compound & symmetry & case & method & remark & result \\
\hline
monoclinic C₂H₄Bi₄ & No. 9 & - & rVV10 & - & ρ 6.742 g/cm^3; mean nearest-neighbor separation 1.740 Å; length of lattice vector a 5.312 Å; unit cell dimension b 16.53 Å; lattice parameter c 9.714 Å; lattice angle β of the conventional cell 93.77 degrees \\
LiNi5 & R32 & spins alternating (10-10) planes & GGA-PBEsol & - & ρ 8.040 g/cm^3; mean nearest-neighbor separation 2.427 Å \\
trigonal Ni₅AuIn₉ & No. 157 & - & r²SCAN & - & ρ 9.206 g/cm^3; mean nearest-neighbor separation 2.648 Å; length of lattice vector a 7.672 Å; lattice parameter c 5.392 Å; mean bond length between the Au site and its 11 nearest neighbours 2.860 Å \\
tetragonal BaSrCu₂Se₂F₂ & No. 99 & - & GGA-PBEsol & - & ρ 6.104 g/cm^3; mean nearest-neighbor separation 2.497 Å; length of lattice vector a 4.095 Å; lattice parameter c 8.892 Å; mean bond length between the Sr site and its 4 nearest neighbours 2.467 Å \\
cubic ZnRhTe & No. 216 & ε_biax = -1.2% in the (110) plane & r²SCAN & - & ρ 8.606 g/cm^3; mean nearest-neighbor separation 2.637 Å; minimum first-shell coordination distance d_min of Rh 2.635 Å; longest Rh–X distance (X = first-shell neighbor) 2.660 Å; εzz (z normal to the (110) plane) 1.595 % \\
rhombohedral SnPbSeTe & No. 160 & - & r2SCAN+rVV10 & - & ρ 7.294 g/cm^3; mean nearest-neighbor separation 3.088 Å; length of lattice vector a 4.411 Å; lattice parameter c 43.16 Å; average distance from the Pb site to its first coordination shell 3.126 Å \\
orthorhombic Ag₂CuAsS₄ & No. 42 & - & r²SCAN & - & ρ 4.787 g/cm^3; mean nearest-neighbor separation 2.312 Å \\
trigonal NbNi₂Pt₃Al₂ & No. 156 & - & r²SCAN & - & ρ 12.24 g/cm^3; mean nearest-neighbor separation 2.474 Å; length of lattice vector a 4.105 Å; lattice parameter c 7.894 Å; average distance from the Pt site to its first coordination shell 2.688 Å \\
CaV2S4 & Pnma & - & r²SCAN & - & ρ 3.505 g/cm^3; mean nearest-neighbor separation 2.480 Å; length of lattice vector a 11.15 Å; unit cell dimension b 3.558 Å; lattice parameter c 12.91 Å; mean bond length between the S site and its 3 nearest neighbours 2.447 Å \\
tetragonal Cu₂CaGeSe₄ & No. 121 & - & r²SCAN & - & ρ 4.812 g/cm^3; mean nearest-neighbor separation 2.456 Å; length of lattice vector a 6.165 Å; lattice parameter c 10.09 Å; mean bond length between the Ca site and its 4 nearest neighbours 2.863 Å \\
tetragonal PtNi₄ & No. 139 & opposite spins on successive (100) layers & GGA-PBEsol & doubtful: a label or description may not fit the structure that was computed & ρ 12.50 g/cm^3; mean nearest-neighbor separation 2.461 Å \\
B20 CrGe & - & ε_biax = -1% in the (001) plane & GGA-PBEsol & - & ρ 8.075 g/cm^3; mean nearest-neighbor separation 2.371 Å; minimum first-shell coordination distance d_min of Ge 2.371 Å; longest Ge–X distance (X = first-shell neighbor) 2.918 Å; εzz (z normal to the (001) plane) 0.716 % \\